Computed values

| Formula | Symmetry | Case | Theory | Remark | Specific surface energy [J m-2] |
|---|---|---|---|---|---|
| Zr6PtPd | I4/mmm | (100) surface, 11.7 Å film | r2SCAN+D3(BJ)-ATM | doubtful: it includes the strain energy of another functional's geometry | 1.9 |
| Hf$_{5}$MoFe$_{4}$ intermetallic | P4/mmm, #123 | (110) surface, 6.6 Å film | r²SCAN | - | 2.2 |
| Ti$_{3}$CuAl$_{2}$ intermetallic | P2/m, #10 | (001) surface, 6.8 Å film | EAM (force field) | - | 1.3 |
| HfTiPdCu | P4mm | (110) surface, 4.5 Å film | HSE | doubtful: it includes the strain energy of another functional's geometry | 1.8 |
| cobalt phosphoselenide | Pbca, #61 | (001) surface, 5.5 Å film | HSE12 | doubtful: it includes the strain energy of another functional's geometry | 0.8 |
| Ti$_{2}$CoZn intermetallic | P4/mmm, #123 | (110) surface, 10.6 Å film | r2SCAN+rVV10 | - | 1.8 |
| CaRuAsF | P4/nmm | (100) surface, 8.1 Å film | rev-vdW-DF2 | doubtful: it includes the strain energy of another functional's geometry | 1.4 |
| Y$_{3}$Ru$_{2}$Zn intermetallic | P4/mmm, #123 | (110) surface, 7.2 Å film | r2SCAN+SOC | doubtful: it includes the strain energy of another functional's geometry | 1.5 |
| MgAg$_{2}$GeTe$_{4}$ | I$\bar{4}$2m, #121 | (100) surface, 15.8 Å film | mBEEF | doubtful: it includes the strain energy of another functional's geometry | 0.4 |
| SrMg$_{4}$ intermetallic | I4/m, #87 | (110) surface, 10.2 Å film | HSE | doubtful: it includes the strain energy of another functional's geometry | 0.7 |
| Sr$_{2}$GeN$_{2}$ | Cmce, #64 | (110) surface, 9.7 Å film | GAM | doubtful: it includes the strain energy of another functional's geometry | 0.6 |
| PbSnS2 | C2/m | (010) surface, 8.2 Å film | r²SCAN | - | 0.1 |
| NiAl$_{5}$ intermetallic | P$\bar{3}$m1, #164 | (11$\bar{2}$0) surface, 4.2 Å film | MACE-MPA-0 (machine-learned potential) | - | 1.1 |
| V$_{3}$Mo$_{4}$ intermetallic | I4/mmm, #139 | (100) surface, 4.6 Å film | BEEF-vdW | doubtful: it includes the strain energy of another functional's geometry | 3.2 |
| YRh2Zn4 | P42/mnm | (100) surface, 3.7 Å film | r2SCAN+SOC | doubtful: it includes the strain energy of another functional's geometry | 1.5 |
| CaPd4Ga2Al | R-3m | (10-10) surface, 3.7 Å film | HSEsol | doubtful: it includes the strain energy of another functional's geometry | 1.3 |
| V$_{2}$WCr$_{3}$ intermetallic | Cmmm, #65 | (100) surface, 6.2 Å film | r²SCAN | - | 3.5 |
| WSi$_{2}$O$_{6}$ | C2/c, #15 | (001) surface, 4.8 Å film | BLYP | doubtful: it includes the strain energy of another functional's geometry | 0.9 |
| Sc3Rh2PdGa3 | P-62m | (10-10) surface, 12.4 Å film | optB88-vdW | doubtful: it includes the strain energy of another functional's geometry | 1.7 |
| Ca3Ga2Ge4 | C2/m | (010) surface, 8.2 Å film | r²SCAN | - | 0.9 |
| Ag$_{5}$Al$_{3}$ intermetallic | C2/m, #12 | (100) surface, 9.2 Å film | EAM (force field) | - | 1.1 |
| Pt$_{5}$Cu$_{4}$ intermetallic | I4/mmm, #139 | (100) surface, 12.1 Å film | MEAM (force field) | - | 1.7 |
| Cd4S3Se | C2/m | (010) surface, 7.7 Å film | r²SCAN | - | 0.7 |
| thallium metaphosphate | P2$_{1}$/c, #14 | (001) surface, 18.1 Å film | HSE | - | 0.1 |
| Ba$_{2}$Au intermetallic | Fd$\bar{3}$m, #227 | (001) surface, 9.9 Å film | GGA-PBEsol | - | 0.4 |
| cadmium zinc sulfide Cd$_{2}$ZnS$_{3}$ | Pmn2$_{1}$, #31 | (010) surface, 12.1 Å film | GGA-PBEsol | - | 0.5 |
| ZrMoN | P4/nmm | (110) surface, 9.0 Å film | r²SCAN | - | 2.1 |
| yttrium tin carbide Y$_{2}$SnC | P6$_{3}$/mmc, #194 | (11$\bar{2}$0) surface, 5.4 Å film | PET-OMat-S (machine-learned potential) | - | 1.0 |
| Hf$_{3}$Ru$_{2}$Ni intermetallic | P4/mmm, #123 | (110) surface, 6.8 Å film | GGA-PBEsol | - | 2.2 |
| vanadium ruthenium germanide V$_{2}$Ru$_{3}$Ge$_{2}$ | R3m, #160 | (11$\bar{2}$0) surface, 10.4 Å film | GGA-PBEsol | - | 2.3 |
| chromium diboride | R$\bar{3}$m, #166 | (11$\bar{2}$0) surface, 4.3 Å film | HSE | doubtful: it includes the strain energy of another functional's geometry | 3.6 |
| RuCoNi$_{2}$ intermetallic | P$\bar{6}$m2, #187 | (11$\bar{2}$0) surface, 3.8 Å film | PET-OMat-S (machine-learned potential) | - | 2.5 |